## hydroxylated (-111) surface of monoclinic HfO2 (2.3 terminal OH/nm², 2.3 bridging OH/nm², 2.3 H2O/nm²), surface Hf atom (bonded to 6 O, and to O of the adsorbate; 1.9 Å below the adsorbate-free surface's top heavy atom) beside reacted acetic acid (split into C2H3O2 (on Hf) and H (on O)), at a coverage of 0.76/nm²
r2SCAN ΔSCF on r2SCAN+rVV10 geometries results
remark: its lab check passed, but had no case like this; other products may be lower; less sure for a transition metal in a compound
core-level Hf 4f7/2 binding-energy shift (relative to the substrate's own line): 0.18 eV
initial-state part of the Hf 4f7/2 shift (relative to the substrate's own line): 0.03 eV
final-state (screening) part of the Hf 4f7/2 shift (relative to the substrate's own line): 0.15 eV